DFT results

C2 Ta1 V1 (space group #166) by DFT-r2SCAN → quadrupole coupling size (V) 0.915 MHz, highest NQR line (V) 0.186 MHz, field gradient Vzz (C) 0.12 ×10²¹ V/m², field gradient's asymmetry (C) 0.21
Cu1 Mn1 Ni2 (space group #123) by DFT-r2SCAN → quadrupole coupling size (Ni) 2.01 MHz, highest NQR line (Ni) 1.13 MHz, field gradient Vzz (Cu) -0.40 ×10²¹ V/m², field gradient's asymmetry (Cu) 0.00, quadrupole coupling size (Cu) 2.15 MHz, highest NQR line (Cu) 1.08 MHz
Bi4 Ca2 Rh3 (space group #69) by DFT-r2SCAN → quadrupole coupling size (Bi) 480 MHz, highest NQR line (Bi) 79.9 MHz
Ga1 La2 Mg1 (space group #63) by DFT-r2SCAN → quadrupole coupling size (Mg) 2.79 MHz, highest NQR line (Mg) 0.834 MHz, field gradient Vzz (Ga) 3.58 ×10²¹ V/m², field gradient's asymmetry (Ga) 0.41, quadrupole coupling size (Ga) 14.8 MHz, highest NQR line (Ga) 7.59 MHz